reaction Rh(acac)(cod)* → Rh(cyclo[CCH2CH2CHCHCH2CH2CH])(acac)* + H* on Rh(211) precovered with 5.6 CH3 per nm², 1.78 nm² cell, acac: acetylacetonate, cod: 1,5-cyclooctadiene by harmonic transition-state theory on r2SCAN+rVV10//rev-vdW-DF2 (remark: the same calculation in rev-vdW-DF2 missed its lab check on clean surfaces' barriers; the slab's lower magnetic state isn't used; may be too fast, as any rise to the separated fragments isn't counted) => log10 of the forward rate constant in s⁻¹ at 200 °C 9.2, log10 of the forward rate constant in s⁻¹ at 300 °C 9.9, log10 of the forward rate constant in s⁻¹ at 400 °C 10.3, log10 of the reactive uptake coefficient at 300 °C, excluding site blocking by the layer 0.0
one adsorbed iron atom at a step with a triangular microfacet (B type) on the (111) surface of platinum by transition-state theory on PBEsol (remark: the same calculation in r2SCAN+rVV10 missed its lab check on barriers; the prefactor is assumed, and may be tenfold off) => rate constant k(25 °C) per path for descent of the step by the exchange mechanism 110000 s⁻¹, rate constant k(100 °C) per path for descent of the step by the exchange mechanism 3.5e+06 s⁻¹, rate constant k(250 °C) per path for descent of the step by the exchange mechanism 1.8e+08 s⁻¹, rate constant k(400 °C) per path for descent of the step by the exchange mechanism 1.6e+09 s⁻¹
amorphous Ga-Zn mixed oxide with a molar Ga-to-Zn ratio of 1:1, Ga atom (bonded to 4 O; 3.75 Å from the defect) at an O vacancy with one H 2.2 Å away (charge -1; as H on metal; the missing O was bonded to 1 Ga and 3 Zn; the metals nearest to the vacant site are Ga at 1.5 Å, Zn at 1.7 Å, Zn at 1.8 Å, Zn at 2.0 Å and Ga at 3.3 Å) by r2SCAN (remark: such values missed their lab check; a learned potential made the glass; metals trap two of the electrons; the sign means little, as η is near 1) => ⁷¹Ga C_Q 20.8 MHz, η (EFG) 1
TiN(001)/P4mm-KNbO₃(001)/TiN(001) capacitor under short-circuit boundary conditions, 16 cation planes thick, ending in NbO2 below and KO above, rock-salt TiN strained to fit the film, started as one domain, polarized away from the top interface, planes counted from the interface that the polarization points away from by r2SCAN+rVV10 (remark: not checked against measurements; the electrode is strained by up to 6.0%) => polar cation–anion offset (out of plane, cation plane no. 7) 0.10 Å, polar cation–anion offset (out of plane, cation plane no. 8) 0.16 Å, polar cation–anion offset (out of plane, cation plane no. 9) 0.10 Å, polar cation–anion offset (out of plane, cation plane no. 10) 0.15 Å, polar cation–anion offset (out of plane, cation plane no. 11) 0.09 Å, polar cation–anion offset (out of plane, cation plane no. 12) 0.13 Å